Simulation summary

interstitial O near the interface of amorphous HfO2 on amorphous Al2O3 (4.4 Å into the amorphous HfO2 from interface 2, bonded to 1 Hf + 2 O at charge +2, bonded to 3 Hf at charge -2) was studied in TASK (remark: one site in one model; shallow levels aren't counted), where its preferred charge state for a Fermi level at the valence band top of amorphous HfO₂ equals 0.00 e and its q at EF = E_CBM of amorphous HfO₂ equals -2 e. Within HISS, H_i near the a-HfO₂/a-SiO₂ interface (on the a-HfO₂ side, 0.1 Å from interface 1, bonds: 1 O at charge +1, 1 Si at charge -1) (remark: one site in one model; shallow levels aren't counted; includes a wider rearrangement of the stack) is found to have a preferred charge state for a Fermi level at the valence band top of amorphous HfO₂ of 1 e and a q at EF = E_CBM of amorphous HfO₂ of -1 e.